Computed values

| Compound | Symmetry | Case | Theory | Remark | Result |
|---|---|---|---|---|---|
| Pt5Se7Te3 | Cm | - | r2SCAN+D3(BJ) | - | cell length a 12.24 Å; b-axis lattice constant 3.837 Å; c-axis length 14.25 Å |
| Zn2OS | I-42d | (110) facet, 8.7 Å thin film | HSE12 | doubtful: it includes the strain energy of another functional's geometry | surface energy 0.63 J/m2 |
| Ti4CSb2P | P-3m1 | neutral O interstitial, 32-atom cell, from the pure elements | MACE-MPA-0 (machine-learned potential) | - | defect formation energy -1.09 eV |
| Sr6Co2C6P5N | Pm | - | r²SCAN | - | me* 1.09 m_e |
| Zr-Au compound ZrAu | P4/mmm | - | PBEsol | - | electronic DOS in a window of about ±0.4 eV centered on the Fermi energy 0.923 states/eV per atom |
| vanadium phosphide (V5P3) | P6_3/mcm | neutral vanadium vacancy (8-fold site), calculated in a cell of 32 atoms | r²SCAN | - | maximum change in position of a host atom 0.114 Å |
| Mo3Se3I | R-3 | neutral I-on-Mo antisite, 28-atom cell | r²SCAN | - | average outward displacement of the defect's nearest neighbors 0.232 Å; maximum change in position of a host atom 0.881 Å |
| Fe8Co2Pd4CuNi | I4/mmm | - | PBEsol | - | total magnetic moment per atom 1.66 μB/atom |
| manganese iron arsenide (MnFeAs) | F-43m | - | r²SCAN | doubtful | frequency of the lowest Γ-point optical mode (negative values denote imaginary frequencies) 203.7 cm-1 |
| Ba-Ca-Ni compound Ba3CaNi | R-3m | Co-for-Ni substitution, 1 out of 7 | PBEsol | - | cell length a 8.528 Å; c-axis length 10.42 Å; average distance from the dopant site to its 6 nearest neighbors 2.958 Å; volume change per atom -0.893 % |
| barium calcium germanide (BaCa3Ge2) | Pmc2_1 | (110) facet, 13.0 Å thin film | rev-vdW-DF2 | doubtful: it includes the strain energy of another functional's geometry | surface energy 0.73 J/m2 |
| barium ruthenium platinum oxide (BaRuPtO6) | P312 | - | PBEsol | - | bulk elastic modulus 96 GPa |
| NiSeS | - | N-for-S substitution in a sheet, doped with 12.5% nitrogen | HSE06 | doubtful: the run may have ended in a false, metastable or unconverged electronic or spin state | E_vac − EF 5.13 eV |
| zirconium manganese germanide (ZrMn6Ge6) | P6/mmm | Ga-for-Ge substitution (site 2 of 3), doped with 5.56% gallium | AM05 | - | electronic DOS in a window of about ±0.4 eV centered on the Fermi energy 0.618 states/eV per atom; spin polarization near the Fermi level 12.38 %; net μ_spin per cell 34.01 μB; largest on-site spin moment 1.964 μB |
| FePSe | P2_1/c | - | r²SCAN | - | theoretical max. energy gap near EF 0.287 eV |
| Y-Ag-Pd-Bi compound YAg3Pd8Bi4 | I4/mmm | - | PET-MAD-S 1.6 (machine-learned potential) | doubtful: it relaxed to a cell whose proportions differ from the given one's by over 8% | E_form -0.25 eV atom⁻¹ |
| aluminium trichloride (AlCl3) | R-3 | 2D sheet, layer count 1 | optB88-vdW | - | ionisation energy 8.21 eV |
| HfZr2S3Se3 | - | neutral S vacancy (next to 1 Hf and 2 Zr) in a sheet, calculated in a cell of 27 atoms | HSEsol | - | electron affinity 4.75 eV |
| Ga3AlP2Sb2 | Cmm2 | neutral Ga vacancy (site 1 of 2), pure-element reservoirs, 32-atom supercell | HSE06 | doubtful: it includes the strain energy of another functional's geometry | defect formation energy 3.08 eV |
| L12 TiCo3 | - | - | LDA | - | total magnetic moment per atom 0.16 μB/atom |
| Cd2SeTe | Pmn2_1 | (110) facet, 8.0 Å thin film | HSE06@PBE | - | theoretical Eg (direct) 1.740 eV |
| MnHfAs2O8 | I-4m2 | S-for-O substitution (2-fold site), 1 out of 24 | PBEsol | not the ground state | net μ_spin per cell 15 μB; largest on-site spin moment 4.339 μB |
| barium tetrafluoridobromate(III) (BaBr2F8) | I-4 | S-for-F substitution (site 2 of 4), 1 out of 32 | r²SCAN | - | net μ_spin per cell 1 μB; largest on-site spin moment 0.491 μB |
| hafnium titanium vanadium nitride (HfTi3VN5) | R3m | Fe-for-vanadium substitution, 1 out of 4 | r²SCAN | doubtful: the cells may be in different spin or electronic states, so their differences needn't come from the stated change | cell length a 3.055 Å; c-axis length 36.74 Å; average distance from the dopant site to its 6 nearest neighbors 2.171 Å; volume change per atom 1.398 % |
| MnCo2Sn | Fm-3m | Li substituting for Co, 12.5% Li | PBEsol+DMFT | - | largest local d moment surviving at long times in the paramagnet 3.484 μB; largest unscreened (instantaneous) d-shell local moment 3.642 μB |
| Zr-Rh compound ZrRh | Cmcm | - | HSE06 | - | E_form -1.03 eV atom⁻¹ |
| Zr3S2Se4 | P3m1 | Br-for-Se substitution (site 4 of 4), 1 out of 16 | HSE06+D3(BJ) | doubtful | net μ_spin per cell 0.500 μB; largest on-site spin moment 0.071 μB |
| BaMgCu | P4/nmm | (101) surface, 7.8 Å film | SG4 | - | electronic DOS in a window of about ±0.2 eV centered on the Fermi energy 0.741 states/eV per atom |
| LaBiRu2O6 | Imm2 | - | r2SCAN+D3(BJ) | - | electronic DOS in a window of about ±0.4 eV centered on the Fermi energy 0.467 states/eV per atom; spin polarization near the Fermi level -76.50 %; largest on-site spin moment 0.673 μB |
| Y6AsSe5 | C2/m | (010) surface, 6.0 Å film | HSE06 | - | E_vac − EF 2.51 eV |
| scandium selenide (Sc2Se) | P6_3/mmc | S-for-Se substitution, 1 out of 8 | LDA | - | ΔE_sub -0.81 eV |
| In3P2As | C2 | (100) facet, 12.6 Å thin film | GW (G₀W₀@r2SCAN) | - | theoretical bandgap energy 1.82 eV |